First-principles data

r²SCAN+U gives SnCoLa2O6 in P2_1/c a volume of 13.1 Å³/atom.
r2SCAN meta-GGA predicts that HfTi3Sb2 in I4mm has a volume of 19.5 Å³/atom.
r²SCAN+rVV10 gives InFrTe in Cmcm a volume of 42.6 Å³/atom.
r²SCAN+U gives UK2Cl4F2 in P-1 a volume of 25.7 Å³/atom.
r2SCAN meta-GGA predicts that CrFe4Pd in F-43m has a volume of 13.0 Å³/atom.
r2SCAN meta-GGA predicts that half-Heusler NiMgSb in F-43m has a volume of 18.3 Å³/atom.
r2SCAN meta-GGA gives Ru5ZrSc2B2 in P4/mbm a volume of 13.9 Å³/atom.
r2SCAN meta-GGA gives Ga3Mn4V2C3 in C2/c a volume of 11.6 Å³/atom.
r2SCAN meta-GGA gives Pt8Rh2Hf in C2/m a volume of 15.4 Å³/atom.
r2SCAN meta-GGA gives Au6MgCa in P4/mmm a volume of 18.5 Å³/atom.
r2SCAN meta-GGA gives RhNi4 in I4/m a volume of 11.3 Å³/atom.
r2SCAN meta-GGA gives Sr2PdZn3 in Pmm2 a volume of 24.6 Å³/atom.